Computed values

titanium diboride in P6/mmm, vacancy-assisted chromium migration, on Ti's site, paired with a vacancy of Ti by RPBE on r2SCAN geometries -> μ(Cr) at the transition state 0 μ_B